Simulation summary

methylated amorphous SiO2 as a model for SiOCH, with 2.8 Si–CH3 nm⁻² and 1.4 OH nm⁻², acetic acid adsorbed, 1.45 nm² of surface per supercell by transition-state theory on optB88-vdW//r2SCAN+rVV10 (remark: not checked against measurements; a lower, reacted state exists; one patch of a glass that a learned potential made; the slab may have a lower form) → molecular desorption activation energy from the local Arrhenius slope at 250 °C 0.85 eV, common logarithm of k_des in s⁻¹ for the molecularly adsorbed species leaving intact at 150 °C 7.0, common logarithm of k_des in s⁻¹ for the molecularly adsorbed species leaving intact at 250 °C 8.9, common logarithm of k_des in s⁻¹ for the molecularly adsorbed species leaving intact at 350 °C 10.2, common logarithm of k_des in s⁻¹ for the molecularly adsorbed species leaving intact at 450 °C 11.1
a-Al2O3 (7.2 OH/nm²), MoO2Cl2 adsorbed on a full inhibitor layer of 1,2-ethanedithiol (bound by ethanedithiol + OH* → C2H5S2* + H2O; 2.7 per nm²), 1.11 nm² of surface per supercell by transition-state theory on rev-vdW-DF2//r2SCAN+rVV10 (remark: not checked against measurements; one patch of a glass that a learned potential made; the slab has a lower form; with estimated vibrations) → molecular desorption activation energy from the local Arrhenius slope at 400 °C 0.82 eV, common logarithm of k_des in s⁻¹ for the molecularly adsorbed species leaving intact at 250 °C 10.7, common logarithm of k_des in s⁻¹ for the molecularly adsorbed species leaving intact at 400 °C 12.5
a-Si3N4 with 4.3 NH2/nm² and 4.3 NH/nm², PCl3 adsorbed, 1.16 nm² of surface per supercell by transition-state theory on optB88-vdW//r2SCAN+rVV10 (remark: not checked against measurements; one patch of a glass that a learned potential made; the adsorbed molecule has a nearly broken bond; the slab has a lower form) → molecular desorption activation energy from the local Arrhenius slope at 250 °C 0.89 eV, common logarithm of k_des in s⁻¹ for the molecularly adsorbed species leaving intact at 150 °C 6.2, common logarithm of k_des in s⁻¹ for the molecularly adsorbed species leaving intact at 250 °C 8.3, common logarithm of k_des in s⁻¹ for the molecularly adsorbed species leaving intact at 350 °C 9.6, common logarithm of k_des in s⁻¹ for the molecularly adsorbed species leaving intact at 450 °C 10.6
bare (110) face of molybdenum, MoO2Cl2 adsorbed on a full inhibitor layer of thiophene (bound by thiophene → C4H4S*; 2.6 per nm²), less one molecule per cell,, 1.54 nm² of surface per supercell by transition-state theory on optB88-vdW//r2SCAN+rVV10 (remark: not checked against measurements; with estimated vibrations) → molecular desorption activation energy from the local Arrhenius slope at 400 °C 4.77 eV, common logarithm of k_des in s⁻¹ for the molecularly adsorbed species leaving intact at 250 °C -27.8, common logarithm of k_des in s⁻¹ for the molecularly adsorbed species leaving intact at 400 °C -17.5, common logarithm of k_des in s⁻¹ for the molecularly adsorbed species leaving intact at 550 °C -11.0
a-HfO2 (6.7 OH/nm²), tetrakis(dimethylamido)hafnium adsorbed on a full inhibitor layer of methanethiol (bound by MeSH + OH* → CH3S* + H2O; 3.3 per nm²), less one molecule per cell,, 1.19 nm² of surface per supercell by transition-state theory on rev-vdW-DF2//r2SCAN+rVV10 (remark: not checked against measurements; one patch of a glass that a learned potential made; with estimated vibrations) → molecular desorption activation energy from the local Arrhenius slope at 250 °C 0.98 eV, common logarithm of k_des in s⁻¹ for the molecularly adsorbed species leaving intact at 150 °C 7.3, common logarithm of k_des in s⁻¹ for the molecularly adsorbed species leaving intact at 250 °C 9.6, common logarithm of k_des in s⁻¹ for the molecularly adsorbed species leaving intact at 350 °C 11.1
bare (111) face of copper, RuO4 adsorbed on a full inhibitor layer of ethanol (bound by EtOH → C2H5O* + ½ H2; 4.7 per nm²), 1.48 nm² of surface per supercell by transition-state theory on optB88-vdW//r2SCAN+rVV10 (remark: not checked against measurements; the inhibitors move aside, over an unknown barrier; with estimated vibrations) → molecular desorption activation energy from the local Arrhenius slope at 250 °C 2.50 eV, common logarithm of k_des in s⁻¹ for the molecularly adsorbed species leaving intact at 150 °C -12.8, common logarithm of k_des in s⁻¹ for the molecularly adsorbed species leaving intact at 250 °C -7.1, common logarithm of k_des in s⁻¹ for the molecularly adsorbed species leaving intact at 350 °C -3.2
bare (110) face of tungsten, tricarbonyl(trimethylenemethane)ruthenium adsorbed on a full inhibitor layer of butanal (bound by butanal → C4H7O* + ½ H2; 4.0 per nm²), less one molecule per cell,, 1.48 nm² of surface per supercell by transition-state theory on optB88-vdW//r2SCAN+rVV10 (remark: not checked against measurements; it binds more strongly between the inhibitors; with estimated vibrations) → molecular desorption activation energy from the local Arrhenius slope at 250 °C 1.21 eV, common logarithm of k_des in s⁻¹ for the molecularly adsorbed species leaving intact at 150 °C 6.3, common logarithm of k_des in s⁻¹ for the molecularly adsorbed species leaving intact at 250 °C 9.1, common logarithm of k_des in s⁻¹ for the molecularly adsorbed species leaving intact at 350 °C 11.0
bare (0001) face of ruthenium, RuO4 adsorbed on a full inhibitor layer of butanal (bound by butanal → C4H7O* + ½ H2; 3.8 per nm²), 1.57 nm² of surface per supercell by transition-state theory on optB88-vdW//r2SCAN+rVV10 (remark: not checked against measurements; it binds more strongly between the inhibitors; the adsorbed precursor is ionized, so this holds only at about one per cell; with estimated vibrations) → molecular desorption activation energy from the local Arrhenius slope at 250 °C 0.98 eV, common logarithm of k_des in s⁻¹ for the molecularly adsorbed species leaving intact at 150 °C 3.7, common logarithm of k_des in s⁻¹ for the molecularly adsorbed species leaving intact at 250 °C 6.0, common logarithm of k_des in s⁻¹ for the molecularly adsorbed species leaving intact at 350 °C 7.5
bare (0001) face of cobalt, MoO2Cl2 adsorbed on a full inhibitor layer of ethanol (bound by EtOH → C2H5O* + ½ H2; 5.4 per nm²), 1.47 nm² of surface per supercell by transition-state theory on r2SCAN+rVV10 (remark: not checked against measurements; it binds more strongly between the inhibitors; rates may be too high at low temperature; the adsorbed precursor is ionized, so this holds only at about one per cell; with estimated vibrations) → molecular desorption activation energy from the local Arrhenius slope at 400 °C 0.68 eV, log10 of the pre-exponential factor for molecular desorption in s⁻¹ at 400 °C 16.4, common logarithm of k_des in s⁻¹ for the molecularly adsorbed species leaving intact at 250 °C 9.9, common logarithm of k_des in s⁻¹ for the molecularly adsorbed species leaving intact at 400 °C 11.4, common logarithm of k_des in s⁻¹ for the molecularly adsorbed species leaving intact at 550 °C 12.3
TiN(100) (clean surface), RuO4 adsorbed, 1.16 nm² of surface per supercell by transition-state theory on optB88-vdW//r2SCAN+rVV10 (remark: not checked against measurements; the adsorbed molecule has a nearly broken bond) → molecular desorption activation energy from the local Arrhenius slope at 250 °C 7.64 eV, common logarithm of k_des in s⁻¹ for the molecularly adsorbed species leaving intact at 150 °C -73.5, common logarithm of k_des in s⁻¹ for the molecularly adsorbed species leaving intact at 250 °C -56.1, common logarithm of k_des in s⁻¹ for the molecularly adsorbed species leaving intact at 350 °C -44.3, common logarithm of k_des in s⁻¹ for the molecularly adsorbed species leaving intact at 450 °C -35.8
bare C54 TiSi2(001) surface, tetrakis(dimethylamido)hafnium adsorbed, 1.57 nm² of surface per supercell by transition-state theory on r2SCAN+rVV10 (remark: not checked against measurements; the slab has a lower form) → molecular desorption activation energy from the local Arrhenius slope at 250 °C 3.37 eV, log10 of the pre-exponential factor for molecular desorption in s⁻¹ at 250 °C 23.7, common logarithm of k_des in s⁻¹ for the molecularly adsorbed species leaving intact at 150 °C -16.4, common logarithm of k_des in s⁻¹ for the molecularly adsorbed species leaving intact at 250 °C -8.7, common logarithm of k_des in s⁻¹ for the molecularly adsorbed species leaving intact at 350 °C -3.6, common logarithm of k_des in s⁻¹ for the molecularly adsorbed species leaving intact at 450 °C 0.2
bare (111) face of platinum, bis(cyclopentadienyl)ruthenium adsorbed, 1.07 nm² of surface per supercell by transition-state theory on r2SCAN+rVV10 (remark: crowded by its periodic images; its electronic state is in doubt; the adsorbed molecule has a nearly broken bond) → molecular desorption activation energy from the local Arrhenius slope at 250 °C 2.25 eV, log10 of the pre-exponential factor for molecular desorption in s⁻¹ at 250 °C 18.1, common logarithm of k_des in s⁻¹ for the molecularly adsorbed species leaving intact at 150 °C -8.8, common logarithm of k_des in s⁻¹ for the molecularly adsorbed species leaving intact at 250 °C -3.6, common logarithm of k_des in s⁻¹ for the molecularly adsorbed species leaving intact at 350 °C -0.1, common logarithm of k_des in s⁻¹ for the molecularly adsorbed species leaving intact at 450 °C 2.3